First-principles data

gaseous Si(OH)(OEt)3, name: triethoxy(hydroxy)silane; binary-encounter-Bethe (BEB) theory on Hartree-Fock orbitals with an ωB97M-V threshold (remark: not checked against measurements); Maxwellian electron-impact ionization rate coefficient at T_e = 2 eV 2.3e-16 m³/s; Maxwellian electron-impact ionization rate coefficient at T_e = 3 eV 2.5e-15 m³/s; Maxwellian electron-impact ionization rate coefficient at T_e = 5 eV 2.1e-14 m³/s; Maxwellian electron-impact ionization rate coefficient at T_e = 10 eV 1.3e-13 m³/s
amorphous WO3 with 4.1 OH/nm² (model of the native oxide on W), reaction OH* + Hacac → acac* + H2O (Hacac = acetylacetone (enol)), 1.46 nm² supercell, gas pressure 10 Pa; transition-state theory on HSE06-D3(BJ)//r²SCAN+rVV10 (remark: r2SCAN+rVV10 missed its lab check on sticking probabilities; one patch of a glass that a learned potential made; with estimated vibrations); k_B T² d ln k/dT for the reaction from the adsorbed state at 250 °C 1.28 eV; log k (base 10, k in s⁻¹) for the surface reaction from the adsorbed state at 250 °C 0.7; log10 of the reactive uptake coefficient at 250 °C -9.1